formula, space group, system, theory, remark, result
rhombohedral Cd2Mg2SeTe3, No. 160, -, MS1, -, formation enthalpy -0.8 eV atom⁻¹
tetragonal PtNi2Ga, No. 119, -, PBEsol, without LO-TO splitting, maximum zone-center phonon frequency (no LO-TO splitting) 245 cm^-1
Mg2Pd3Sn, C2/m, -, PBEsol, -, lattice parameter a 7.816 Å; b-axis lattice constant 4.509 Å; unit cell dimension c 5.501 Å; mass density 8.335 g/cm^3; mean nearest-neighbour distance 2.730 Å; average distance from Pd to its 8 nearest neighbors 2.758 Å
tetragonal Cu2GaAlO4, No. 82, -, r2SCAN, -, highest Gamma-point phonon wavenumber of the calculated cell 740.6 cm^-1
trigonal HfPtSSe3, No. 156, -, LDA, -, formation enthalpy -1.0 eV atom⁻¹
rhombohedral CdPb3S3Se, No. 160, -, SOGGA, -, electron band mass 0.58 m_0
cubic CuPd2In, No. 225, lattice fixed to that of HfPd2In, PBEsol, -, minimum optical phonon frequency ω_min at the Γ point (imaginary modes negative) 73.64 cm^-1
trigonal TaWCSe2, No. 156, -, rVV10, -, average volume per atom 17 Å³ per atom
Sr4As2ClBr, P2/m, -, PET-MAD-S 1.6 (machine-learned potential), without LO-TO splitting, maximum zone-center phonon frequency (no LO-TO splitting) 181 cm^-1
rhombohedral NaLi2AsBr6, No. 148, -, HSE06, -, computed smallest direct gap 3.986 eV
tetragonal Ba2GaTaO6, No. 123, -, vdW-DF-cx, -, computed E_gap 1.1 eV
TaNb3Co4Si4, P-43m, -, r2SCAN, -, "highest Gamma-point phonon wavenumber of the calculated cell 384.7 cm^-1; energy of mixing ΔE_mix (reference states: NbCoSi and TaCoSi, both in space group F-43m) -0.157 meV atom⁻¹"